DFT results

## the gas-phase dissociative electron attachment e⁻ + ZnMe(iPr) → Zn(iPr) + CH3⁻
r2SCAN-D4//ωB97X-D3(BJ) results
remark: not checked against measurements
reaction threshold energy from thermochemistry at 0 K: 2.90 eV

## one Na atom on free-standing monolayer 1H-MoS2 with O in place of one S of the upper face, where it lands from above, in a periodic sheet of 81 atoms
HSE06+rVV10 on r2SCAN+rVV10 geometries results
remark: the spin state depends on the k-mesh
absolute HOMO level on the vacuum scale, atom side: -4.01 eV
E_LUMO − E_vac (atom side): -3.72 eV

## one Al atom on free-standing monolayer 1H-MoS2 with two S vacancies, one in each face and as close as they can be, at 2% biaxial tension
RPBE on r2SCAN+rVV10 geometries results
remark: not checked against measurements; a trap on the path costs more to leave
trans-sheet penetration energy barrier measured from the as-landed position: 1.85 eV

## zinc-blende gallium phosphide (F-43m), gallium–phosphorus divacancy (V_Ga–V_P), charge -3, spin 1/2, about Cs symmetry, nucleus: Ga with 3 P at 2.39 to 2.41 Å, with the most spin
HSE06 results
remark: the isotropic part lacks core polarization
smallest-magnitude principal value of the ⁶⁹Ga hyperfine tensor: 2310 MHz
middle principal value of A(⁶⁹Ga) by magnitude: 2311 MHz
largest-magnitude principal value of the ⁶⁹Ga hyperfine tensor: 2530 MHz

## aqueous cleavage of the Sn-O bond of Sn(OH)3-OZn(OH)(H2O)2 (a cluster model of an oxide of In, Ga, Zn or Sn, such as IGZO or ITO) by HF, 1 M etchant, 3 more waters treated explicitly, bond from the metal to the incoming group forms first
ωB97M-V/SMD//B3LYP-D4 results
remark: this method missed its lab check; includes the metal's uptake of water; the metal may hold too few waters; forms with a further bridge, which can be much lower, were left out
relative electronic energy of the pre-reactive complex (separated reactants set to zero): -180.0 kJ/mol
electronic energy change from the separated reactants to the first transition state (forming the Sn-F bond): -144.7 kJ/mol
electronic energy of INT1 (scissile bond intact, new group other than water bound to the metal) relative to the isolated reactants: -205.8 kJ/mol
electronic energy of the second transition state (2 hydrogen transfers) with respect to the isolated reactants: -136.8 kJ/mol
electronic energy of the second reaction intermediate referenced to the free reactants (before bond cleavage, metal bearing a new non-water ligand): -150.8 kJ/mol
electronic energy ΔE of the third TS (rupture of the Sn–O bond) measured from the isolated reactants: -138.2 kJ/mol

## wurtzite Al₀.₆₇Sc₀.₃₃N with 8.33% La on the cation sublattice, (0001)-oriented film at +1% biaxial strain, single Al₂₈Sc₁₆La₄N₄₈ special quasirandom structure
r2SCAN+rVV10 results
mean Bader net atomic charge on aluminum: 2.48 e
mean Bader net atomic charge on scandium: 1.88 e
mean Bader net atomic charge on lanthanum: 1.80 e
mean Bader net atomic charge on nitrogen: -2.23 e

## gaseous MoO2HCl⁻, doublet, anion of: chlorohydridodioxomolybdenum
ωB97X-D3(BJ) results
largest angle subtended at Mo by H and O: 106 deg
O–Mo–O interatomic angle: 119 deg

## Ir(111) slab with a p(2×2) array of O adatoms in threefold fcc positions (¼ monolayer), surface Ir atom (bonded to O and 9 Ir, and to Mg of the adsorbate; 1.3 Å below the adsorbate-free surface's top heavy atom) beside intact adsorbed MgCp2, 0.98 nm⁻² coverage
PBEsol ΔSCF on r2SCAN+rVV10 geometries results
remark: its lab check passed, but had no case like this; partly dissociated, with a bond stretched by over 18%
Fermi-referenced Ir 4f7/2 XPS binding energy calibrated to a single measured peak: 60.64 eV
XPS chemical shift of Ir 4f7/2 from the substrate component: -0.17 eV

## bare W(110), tetrakis(dimethylamido)hafnium adsorbed on a full inhibitor layer of trimethoxy(phenyl)silane (bound by SiPh(OMe)3 → SiC9H13O3* + ½ H2; 1.3 per nm²), 1.48 nm² cell
transition-state theory on optB88-vdW//r2SCAN+rVV10 results
remark: not checked against measurements; with estimated vibrations
Arrhenius activation energy of molecular desorption at 250 °C: 1.19 eV
log10 k_des (k_des in s⁻¹) for desorption of the intact molecule at 150 °C: 4.9
log10 k_des (k_des in s⁻¹) for desorption of the intact molecule at 250 °C: 7.7
log10 k_des (k_des in s⁻¹) for desorption of the intact molecule at 350 °C: 9.5

## Ru_4 cluster on the clean m-HfO₂(-111) surface, unreacted with the surface
HSE06+D3(BJ)//r2SCAN+rVV10 results
remark: the same calculation in r2SCAN+rVV10 missed its lab check; the program warned about an electronic state
energy of the heaped or upright form less the flat-lying form: 0.39 eV

## hydroxylated monoclinic ZrO2(-111), with 4.5 bridging OH per nm², tricarbonyl(trimethylenemethane)ruthenium adsorbed on a full inhibitor layer of (dimethylamino)trimethylsilane (bound by SiMe3(NMe2) + H* → SiC3H9* + C2H7N; 3.0 per nm²), less one molecule per cell,, 1.33 nm² cell
r2SCAN+rVV10 results
d_min(O_molecule–Zr_surface): 2.68 Å
precursor Ru height above the top non-hydrogen atom of the undisturbed layer: 0.7 Å
net QTAIM (Bader) charge of the adsorbed species: -0.02 e

## amorphous In-Ga-Zn oxide (In:Ga:Zn = 1:1:2), O atom (of a hydroxyl; neighbours Zn at 2.05 Å (which has 5 O), Zn at 2.06 Å (4 O), In at 2.37 Å (5 O); H at 0.966 Å; 0.97 Å from the defect) at interstitial H (charge +1; as a hydroxyl; nearest metals Zn at 2.5 Å, Zn at 2.6 Å, In at 2.8 Å, Zn at 2.8 Å and Zn at 2.9 Å)
r2SCAN results
remark: such values missed their lab check; a learned potential made the glass
C_Q (e²qQ/h) of ¹⁷O: -6.79 MHz
EFG tensor asymmetry: 0.26

## HCN adsorbate on NiSi₂(111), Si-terminated
r2SCAN+rVV10//rev-vdW-DF2 results
remark: the same calculation in rev-vdW-DF2 missed its lab check
adsorbate binding energy (negative = attractive): -0.88 eV
ΔE_form with CH₄, NH₃ and H₂ gases as the energy reference: 2.70 eV

## gas-phase reaction Nb(NEt2)5 + H2O → Nb(NEt2)4(OH) + HNEt2
r2SCAN-D4//PBE0-D3(BJ) results
remark: not checked against measurements; the barrier from the reactants' complex may be much higher
one-step enthalpic barrier at 298 K, measured from the isolated reactants: -3.1 kJ/mol

## Al solute at the Σ5 (310)[001] STGB in bcc Mo, replacing Mo, 1.27 solute atoms per nm²
r2SCAN results
nearest-neighbor Al-Mo distance (shortest): 2.58 Å
Bader charge of the Al solute: 1.11 e
GB expansion along the plane normal, referenced to the clean GB: 0.00 Å

## amorphous indium-gallium oxide (3:1 In:Ga), In atom (bonded to 4 O and 1 H; to 5 O without the defect; 1.93 Å from the defect) at an O vacancy holding one H (charge -1; as H on metal; the missing O was bonded to 2 In and 1 Ga; nearest metals In at 2.0 Å, In at 2.0 Å, In at 3.4 Å, In at 3.4 Å and In at 3.5 Å)
LAK on r2SCAN geometries results
remark: such values missed their lab check, which had only other elements; a learned potential made the glass; metals trap two of the electrons, and in HSE06 such forms are almost never as stable as charge +1
C_Q(¹¹⁵In): -108 MHz

## gaseous Ga(O2CH)3, name: tris(formato)gallium
binary-encounter-Bethe (BEB) theory on Hartree-Fock orbitals with an ωB97M-V threshold results
remark: not checked against measurements
peak electron-impact TICS: 15.1 Å²
electron energy at the ionization cross section maximum: 102 eV

## amorphous TiO₂ film surface with an areal OH density of 4.1/nm², reaction MoCl5 → MoCl4* + Cl* at a full inhibitor layer of aniline (bound by aniline + OH* → C6H6N* + H2O; 2.7 per nm²), A = 1.46 nm² per cell
rev-vdW-DF2//r2SCAN+rVV10 results
remark: not checked against measurements; its electronic state is in doubt; one patch of a glass that a learned potential made
ΔE‡ (from the adsorbed state): 0.38 eV
reaction energy from the separated reactants to the adsorbed products: -1.50 eV

## interstitial C near the interface of SiO₂ on the polar faces of 4H-SiC, 6.1 Å into the 4H-SiC from interface 2, the C face, (000-1), of 4H-SiC against SiO2, bonded to 1 C + 2 Si at charge +2, bonded to 4 Si at charge -2, Fermi level at the VBM of 4H-SiC, against graphite
HSE06 results
remark: one site in one model; a lower state of another sort isn't counted; not checked against measurements
formation energy (q = +2): 4.06 eV

## B1 magnesium oxide, Sn atom occupying a Mg lattice site (Sn_Mg), N_defect = 1e20 cm^-3, charge state +2, free-carrier scattering omitted
PBEsol (partly with r2SCAN force constants) + T-matrix and Boltzmann transport results
remark: the same calculation in r2SCAN missed its lab check on dopants that give free carriers; the defect's scattering is probably a little low
lattice thermal conductivity (LTC) at T = 200 K: 53.5 W/m·K
lattice thermal conductivity (LTC) at T = 400 K: 29.9 W/m·K
lattice thermal conductivity (LTC) at T = 600 K: 20.1 W/m·K

## [RhCl₄(H₂O)₂]⁻ anion in water, geometry: octahedral, multiplicity: 1
B3LYP-D4/C-PCM with no outer waters results
O–H bond length for the most positively charged H: 0.973 Å
zero-point energy: 144.7 kJ/mol
ligancy of Rh: 6

## fluorinated silica glass (SiOF) at 7 at.% F (simulated as Si₃₆F₈O₆₈), reaction Si-O + H2O → Si-OH + H-O of one molecule with one Si-O bond, one site chosen for a low TS energy: bond length 1.62 Å, Si under attack bound to 1 F and 3 O, departing O bound to 2 Si, ∠Si–O–Si = 135°
r2SCAN on r2SCAN+rVV10 geometries results
remark: the same calculation in r2SCAN+rVV10 missed its lab check on reaction energies; the glass is a bond-switching model
reaction energy relative to the gas-phase molecule and the pristine glass (negative = exothermic): -0.19 eV

## gas-phase ion-pair formation e⁻ + norbornadiene → C7H7⁺ (SMILES C1=CC2C=C[C]1C2) + H⁻ + e⁻, parent molecule: bicyclo[2.2.1]hepta-2,5-diene
CCSD(T)//ωB97X-D3(BJ) results
remark: not checked against measurements
reaction threshold energy from thermochemistry at 0 K: 11.26 eV

## Si(111), with one OH on each top Si atom, etch step (*Si)3Si(OH) + HF(g) → (*Si)3SiF + H2O(g) (HF replacing OH), surface area of 1.15 nm² per cell
rev-vdW-DF2//r2SCAN+rVV10 results
remark: not checked against measurements
adsorption energy of the unreacted molecule (negative = exothermic): -0.76 eV
overall reaction energy, separated reactants to separated products: -0.30 eV
final-state energy before desorption, relative to the separated reactants: -0.56 eV
product desorption energy: 0.26 eV

## short-circuited metal-ferroelectric-metal capacitor with (001)-oriented Pca21 Hf₀.₅Zr₀.₅O₂ and RuAl(110) electrodes, thickness = 8 cation planes, ordered alloy configuration, misfit strain applied to the CsCl-type RuAl electrodes, abrupt interfaces and a single domain assumed, polarization w.r.t. nonpolar cubic fluorite
LDA on r2SCAN+rVV10 geometries results
remark: the same calculation in HSE06 missed its lab check
n-type Schottky barrier with polarisation pointing away from the interface: 1.39 eV
electron barrier Φe at the interface with positive bound polarization charge: 1.27 eV
Schottky barrier for holes ΦBp (P away from the contact): 2.60 eV
depth of the valence-band maximum below the electrode Fermi level (P toward the interface): 2.73 eV

## amorphous In-Ga-Zn oxide (In:Ga:Zn = 5:1:6), O atom (bonded to 1 In and 3 Zn; 3.97 Å from the defect) at an O vacancy holding two H (charge +2; as one H on metal and a hydroxyl; the missing O was bonded to 2 In and 1 Ga; nearest metals Ga at 1.7 Å, In at 2.1 Å, Zn at 3.2 Å, In at 3.3 Å and Zn at 3.4 Å)
r2SCAN results
remark: not checked against measurements; a learned potential made the glass; without the cell's charged background, about 0.2 eV higher per unit of positive charge; with the core hole its sign may differ
initial-state O 1s core-level binding energy shift relative to the O average in the defect-free film: -0.06 eV
change in the atom's initial-state O 1s binding energy on introducing the defect: -0.05 eV

## gaseous CrOBr, name: bromooxochromium
PBE0-D3(BJ)//ωB97X-D3(BJ) results
remark: not checked against measurements; a ground state's spin is unsure
adiabatic ionisation potential (AIP): 9.14 eV

## interstitial O in a non-crystalline In-Ga-Zn mixed oxide (In:Ga:Zn = 2:3:1 by moles of metal), peroxide configuration when the defect charge is 0, one O coordinated to In at 2.11 and 2.17 Å, the other to In at 2.12 and 2.12 Å, Fermi energy at the conduction band edge, relative to ½O₂
HSE06 (relaxed in HSE06) results
remark: a learned potential made the glass; not checked against measurements, and a related check on crystals missed; one site in one model; a lower form of another sort isn't counted
defect formation energy, q = -1: 0.27 eV

## SnS monolayer (SnS structure type), with +1% strain applied biaxially, polarization flipped uniformly at constant lattice parameters
r2SCAN results
remark: not checked against measurements
energy barrier for polarization reversal: 182.59 meV per 4-atom cell

## the reaction N2* → 2 N* on Co/Si-terminated CoSi(100)
r2SCAN+rVV10//rev-vdW-DF2 results
remark: the same calculation in rev-vdW-DF2 missed its lab check; the slab's lower magnetic state isn't used
reaction barrier measured from the adsorbed reactant: 2.65 eV
Ea,app (from the gas-phase reactant): 1.54 eV

## parallel GaSe bilayer at 50% of the interlayer displacement from AbbA BccB to AbbA CaaC stacking, stacking listed bottom to top, anions in uppercase, symmetric dual-gate doping, electronic temperature 300 K, fixed atomic positions
LDA results
remark: not checked against measurements
electronic free energy relative to AbbA BccB stacking with 3×10¹³ electrons per cm²: 14.86 meV per unit cell

## cubic aluminum arsenide, P atom occupying an Al lattice site (P_Al), neutral point defects, number density 1·10²⁰ cm⁻³
HSE06 (partly with r2SCAN force constants) + T-matrix and Boltzmann transport results
remark: the same calculation in r2SCAN missed its lab check; from a small supercell, whose images affect the defect strongly; the force constants are rough
lattice thermal conductivity (LTC) at T = 200 K: 31.6 W/m·K
lattice thermal conductivity (LTC) at T = 400 K: 21.0 W/m·K
lattice thermal conductivity (LTC) at T = 600 K: 15.9 W/m·K